DFT results

formula & space group & system & method & result & measured \\
\hline
KAu$_{8}$Ga$_{14}$ & P$\bar{3}$m1, #164 & - & DFT (r2SCAN) & theoretical density 9.18 g cm⁻³; energy above the lowest-energy combination of other phases 32 meV per atom; cohesive energy 3.18 eV per atom; DOS at E$_{F}$ 0.30 per eV per atom & - \\
InSn4Sb7 & P-3m1 & - & r2SCAN+rVV10 & theoretical density 6.88 g cm⁻³; energy above the lowest-energy combination of other phases 39 meV per atom; cohesive energy 3.01 eV per atom; DOS at E$_{F}$ 0.42 per eV per atom & - \\
Pt$_{3}$Ga$_{2}$Sb & Cmcm, #63 & - & r2SCAN+rVV10 & theoretical density 13.06 g cm⁻³; energy above the lowest-energy combination of other phases 23 meV per atom; cohesive energy 5.09 eV per atom; DOS at E$_{F}$ 0.39 per eV per atom & - \\
Mo$_{2}$Si & I4/mcm, #140 & - & DFT (r2SCAN) & theoretical density 8.44 g cm⁻³; energy above the lowest-energy combination of other phases 61 meV per atom; cohesive energy 5.62 eV per atom; DOS at E$_{F}$ 0.72 per eV per atom & - \\
Ra$_{4}$Hg$_{2}$SnBi & P4/mmm, #123 & - & DFT (PBEsol) & theoretical density 8.70 g cm⁻³; DOS at E$_{F}$ 0.58 per eV per atom & - \\
cubic ReO$_{3}$ & Pm$\bar{3}$m, #221 & - & DFT (r2SCAN) & theoretical density 7.39 g cm⁻³; energy above the lowest-energy combination of other phases -129 meV per atom; cohesive energy 5.72 eV per atom; DOS at E$_{F}$ 0.21 per eV per atom & density = 7.43 g/cm³ \\
CePd6O8 & Pm-3 & - & DFT (r2SCAN) & theoretical density 7.93 g cm⁻³; energy above the lowest-energy combination of other phases 37 meV per atom; cohesive energy 4.60 eV per atom & - \\
Tl$_{4}$CdZn$_{5}$Te$_{8}$ & C2, #5 & - & DFT (r2SCAN) & theoretical density 6.97 g cm⁻³; energy above the lowest-energy combination of other phases 43 meV per atom; cohesive energy 2.40 eV per atom & - \\
NaYF$_{4}$ & I4$_{1}$/amd, #141 & - & DFT (r2SCAN) & theoretical density 3.99 g cm⁻³; cohesive energy 5.44 eV per atom & NaYF4 (β, fluorite structure, Fm-3m): density = 3.87 g/cm³ (298 K) \\
WB & Cmcm, #63 & - & DFT (r2SCAN) & theoretical density 15.47 g cm⁻³; energy above the lowest-energy combination of other phases 84 meV per atom; cohesive energy 7.37 eV per atom; DOS at E$_{F}$ 0.39 per eV per atom & WB (tetragonal, I41/amd): cohesive energy = 7.73 eV per atom (atomization energy from thermochemical data at 298 K); WB (α, I41/amd): density = 15.744 g/cm³ \\
TaC & R$\bar{3}$m, #166 & - & DFT (r2SCAN) & theoretical density 13.98 g cm⁻³; energy above the lowest-energy combination of other phases 158 meV per atom; cohesive energy 8.32 eV per atom; DOS at E$_{F}$ 0.37 per eV per atom & TaC (B1, Fm-3m): cohesive energy = 1635 kJ/mol; TaC (Fm-3m): density = 14.48 g/cm³ (theoretical (fully dense)) \\
ZnGaBO$_{4}$ & R3, #146 & - & DFT (r2SCAN) & theoretical density 4.69 g cm⁻³; energy above the lowest-energy combination of other phases 73 meV per atom; cohesive energy 5.23 eV per atom & - \\
CaGe(BF4)Cl3 & R-3 & - & r2SCAN+rVV10 & theoretical density 2.46 g cm⁻³; energy above the lowest-energy combination of other phases 67 meV per atom; cohesive energy 4.57 eV per atom & - \\
TcMnB$_{2}$ & I4$_{1}$md, #109 & - & DFT (r2SCAN) & theoretical density 7.83 g cm⁻³; energy above the lowest-energy combination of other phases -14 meV per atom; cohesive energy 5.91 eV per atom; DOS at E$_{F}$ 0.33 per eV per atom & - \\
Sc4AsS3 & I4/mmm & - & DFT (r2SCAN) & theoretical density 3.95 g cm⁻³; energy above the lowest-energy combination of other phases 9 meV per atom; cohesive energy 5.47 eV per atom; DOS at E$_{F}$ 0.45 per eV per atom & - \\
LiRu$_{7}$Rh$_{4}$ & P$\bar{6}$m2, #187 & without spin polarization & DFT (r2SCAN) & theoretical density 11.48 g cm⁻³; cohesive energy 5.64 eV per atom; DOS at E$_{F}$ 0.801 per eV per atom & - \\
BaTh5P4 & P-3m1 & - & DFT (PBEsol) & theoretical density 8.28 g cm⁻³; energy above the lowest-energy combination of other phases 132 meV per atom; DOS at E$_{F}$ 0.81 per eV per atom & - \\
BaSrMn$_{2}$O$_{6}$ & Fm$\bar{3}$m, #225 & - & r2SCAN+U & theoretical density 6.24 g cm⁻³; energy above the lowest-energy combination of other phases 104 meV per atom & - \\
Cu$_{2}$NiTiO$_{4}$ & P2/c, #13 & - & r2SCAN+U & theoretical density 5.51 g cm⁻³; energy above the lowest-energy combination of other phases 9 meV per atom & Cu2NiTiO4 (CuFeO2 type, R-3m): density = 5.48 g/cm³ (X-ray density) \\
Mg$_{2}$(NO$_{3}$)(OH)$_{3}$ & P2$_{1}$, #4 & - & r2SCAN+rVV10 & theoretical density 2.31 g cm⁻³; energy above the lowest-energy combination of other phases -18 meV per atom; cohesive energy 4.29 eV per atom & - \\
NbVO$_{2}$ & R$\bar{3}$m, #166 & - & DFT (r2SCAN) & theoretical density 6.43 g cm⁻³; energy above the lowest-energy combination of other phases 48 meV per atom; cohesive energy 6.39 eV per atom; DOS at E$_{F}$ 0.50 per eV per atom & - \\
CaF2-type PtAl$_{2}$ & - & - & DFT (r2SCAN) & theoretical density 8.04 g cm⁻³; energy above the lowest-energy combination of other phases -30 meV per atom; cohesive energy 5.25 eV per atom; DOS at E$_{F}$ 0.38 per eV per atom & density = 7.963 g/cm³ (X-ray) \\
pyroxmangite (MnSiO$_{3}$) & P$\bar{1}$, #2 & - & r2SCAN+U & theoretical density 3.75 g cm⁻³; energy above the lowest-energy combination of other phases -5 meV per atom & MnSiO3 (rhodonite, P-1): density = 3.752 g/cm³ (X-ray density) \\
Lu3Sc4MgIr8 & P4/mmm & - & DFT (r2SCAN) & theoretical density 13.80 g cm⁻³; energy above the lowest-energy combination of other phases 12 meV per atom; cohesive energy 6.48 eV per atom; DOS at E$_{F}$ 0.18 per eV per atom & - \\
Na$_{6}$Zn$_{5}$Mo$_{11}$N$_{22}$ & P3m1, #156 & - & r2SCAN+rVV10 & theoretical density 6.49 g cm⁻³; energy above the lowest-energy combination of other phases 2 meV per atom; cohesive energy 4.78 eV per atom; DOS at E$_{F}$ 0.26 per eV per atom & - \\
GeSi & R$\bar{3}$m, #166 & - & DFT (r2SCAN) & theoretical density 3.92 g cm⁻³; energy above the lowest-energy combination of other phases 9 meV per atom; cohesive energy 4.26 eV per atom & - \\
LaIrO$_{3}$ & Cmcm, #63 & - & DFT (r2SCAN) & theoretical density 10.05 g cm⁻³; cohesive energy 6.12 eV per atom & - \\
Na$_{2}$AgAl$_{3}$Se$_{6}$ & C2/c, #15 & - & DFT (r2SCAN) & theoretical density 3.95 g cm⁻³; energy above the lowest-energy combination of other phases 3 meV per atom; cohesive energy 3.64 eV per atom & - \\
Cu$_{3}$Rh$_{4}$O$_{8}$ & R$\bar{3}$m, #166 & - & DFT (r2SCAN) & theoretical density 6.48 g cm⁻³; energy above the lowest-energy combination of other phases 56 meV per atom; cohesive energy 4.52 eV per atom; DOS at E$_{F}$ 0.11 per eV per atom & - \\
BaIn2Bi & Cmcm & - & r2SCAN+rVV10 & theoretical density 7.06 g cm⁻³; energy above the lowest-energy combination of other phases 50 meV per atom; cohesive energy 3.10 eV per atom; DOS at E$_{F}$ 0.39 per eV per atom & - \\
Li$_{3}$Nd$_{2}$Te$_{12}$Se$_{2}$ & P$\bar{4}$m2, #115 & - & vdW-DF3-opt2 & theoretical density 6.05 g cm⁻³; DOS at E$_{F}$ 0.318 per eV per atom & - \\
Ge6W8Mo3As6Te5Se2S15 & P3 & - & r2SCAN+rVV10 & theoretical density 6.68 g cm⁻³; energy above the lowest-energy combination of other phases 31 meV per atom; cohesive energy 4.79 eV per atom & - \\